Simulation summary

| Formula | System | Method | Remark | Net spin on all the La atoms [electrons] | Net spin on all the O atoms [electrons] |
|---|---|---|---|---|---|
| A-type lanthana | La monovacancy, spin-1/2 center with charge -2, near-Cs symmetry | DD-PBE0 on HSE06 geometries | this charge is never the stable one; the state is in doubt | -0.01 | 1.01 |